Calculations on Cu on Ga's site next to Se on As's site in zinc-blende GaAs (F-43m) (charge -1, atom: Se with 1 Cu at 2.46 Å and 3 Ga at 2.50 Å, part of the defect) with r2SCAN ΔSCF (remark: such values missed their lab check, which had only other elements; one k-point can split like atoms by about 0.3 eV) yield a Se 3d BE shift referenced to the selenium-on-arsenic defect with charge +1 of -0.70 eV, an initial-state component of the Se 3d XPS chemical shift, referenced to selenium substituting for arsenic in the +1 charge state of -0.75 eV and a final-state component of the Se 3d CLS (vs. Se_As with q = +1) of 0.05 eV.
Calculations on the band of the Si-O stretch of O bonded to Hf and Si (mixed with the Hf-O stretch of O bonded to Hf and Si; one mode per cell) at the reacting site before the step O-Hf(NEtMe)(OH)2* + H2O → O-Hf(OH)3* + HNEtMe (earlier: Hf(NEtMe)4 binds at O-H and loses NEtMe as HNEtMe, then H2O replaces the grafted group's NEtMe with OH, releasing HNEtMe (twice)) on α-cristobalite SiO2(101) surface with 4.9 single silanol groups per nm² (slab model with a cell area of 1.6 nm²) with rev-vdW-DF2 (remark: not checked against measurements) yield an infrared intensity per cell for polarization perpendicular to the surface of 290 km/mol.